## Er2Cu2O5 (#33)
r2SCAN shifted to the HSE06 gap results
refractive index at long wavelengths: 1.97
electronic permittivity: 3.89
refractive index at 589 nm: 2.02
birefringence at long wavelengths: 0.087
birefringence at 589 nm: 0.105
Abbe number: 26